Simulation summary

Q: What does r2SCAN on HSE06 geometries give for In on Ga's site next to Mn on Ga's site in wurtzite GaN [P63mc] (charge +1, spin 3/2, about C1 symmetry, nucleus: Ga with 4 N at 1.93 to 1.99 Å, 3.21 Å from the atom with the most spin)?
A: The C_Q(⁶⁹Ga) is 12.5 MHz and the Voronoi spin population of the atom is 0.013 electrons.